K2LiVO4 in C2/m / HSE06 / calculated bandgap: 5.65 eV
CdLiRbTe₂ in I4̄m2, #119 / HSE06 / calculated bandgap: 2.28 eV
BeHgTe₂ in I4̄2d, #122 / GW (G₀W₀@HSE06) / calculated bandgap: 2.22 eV
V₃B₂ in P4/mbm, #127 / r²SCAN / calculated bandgap: 0.00 eV [lab value: band gap = 0 eV (metallic, no gap)]
Cd₃HgTe₄ in I4̄2m, #121 / HSE06 / calculated bandgap: 1.15 eV [lab value: Cd0.75Hg0.25Te (alloy, F-43m): optical gap = 1.15 eV (film, electrodeposited as x = 0.72, annealed at 300 C with Hg loss, optical absorption)]
Sb₂S in C2/m, #12 / HSE06 / calculated bandgap: 0.00 eV
SnIn₂MgN₄ in I4̄2m, #121 / GW (G₀W₀@HSE06) / calculated bandgap: 1.66 eV
SrBe2N2 in I4/mcm / HSE06 / calculated bandgap: 3.06 eV
V₂MnAg₂SrO₈ in C2/c, #15 / HSE06 / calculated bandgap: 3.04 eV
Na₄MgS₆C₆N₆ in P3̄1c, #163 / HSE06 / calculated bandgap: 5.41 eV
CsCo3O6 in C2/m / r²SCAN+U / calculated bandgap: 1.69 eV
ZnYGe in P6₃/mmc, #194 / r²SCAN / calculated bandgap: 0.00 eV
Sr₅B₄SeO₁₄ in P4/mnc, #128 / HSE06 / calculated bandgap: 4.23 eV
MnFeGa2 in Pmmm / r²SCAN / calculated bandgap: 0.00 eV
NaK₂As in P6₃/mmc, #194 / HSE06 / calculated bandgap: 0.80 eV
KCaP in P4/nmm / r²SCAN / calculated bandgap: 2.19 eV
ScBiO₃ in R3c, #161 / HSE06 / calculated bandgap: 4.24 eV
K3YSb2O6 in P-3m1 / HSE06 / calculated bandgap: 3.86 eV
Rb₄OBr₂ in I4/mmm, #139 / HSE06 / calculated bandgap: 1.71 eV
SnSe₃ in P2₁/m, #11 / HSE06 / calculated bandgap: 0.00 eV
RbSeS4 in P-1 / HSE06 / calculated bandgap: 1.76 eV
SrS₃ in Aea2, #41 / HSE06 / calculated bandgap: 2.13 eV
ZnTe in F-43m / r²SCANh / calculated bandgap: 2.34 eV [lab value: band gap = 2.26 eV (298 K)]
SnSc₃B in Pm3̄m, #221 / r²SCAN / calculated bandgap: 0.00 eV
Ta₃Bi₇O₁₈ in P1, #1 / evGW0 / calculated bandgap: 4.11 eV
V₃ScO₉ in C2/c, #15 / r²SCAN+U / calculated bandgap: 3.01 eV
WFeO₄Cl in P4/nmm, #129 / HSE06+D3 / calculated bandgap: 3.74 eV
WTeSe in C2/m, #12 / HSE06 / calculated bandgap: 0.00 eV
NiF₃ in R3̄, #148 / r²SCAN+U / calculated bandgap: 1.40 eV
K3Au3Sb2 in R-3m / HSE06 / calculated bandgap: 1.39 eV
stannite ZnCu₂GeSe₄ / HSE06 / calculated bandgap: 0.81 eV [lab value: ZnCu2GeSe4 (tetragonal): band gap = 1.63 eV]
V₂CaO₄ in Fddd, #70 / r²SCAN+U / calculated bandgap: 1.16 eV [lab value: V2CaO4 (calcium ferrite type, Pnma): optical gap = 0.07 eV (polycrystal, optical conductivity)]